DFT results

Calculations on tetragonal La<sub>2</sub>Zn (space group I4/mmm) with DFT (r2SCAN) yield a normalized volume derivative of the magnetic moment, (V/M)(dM/dV) of 0.63 and a B of 36.0 GPa.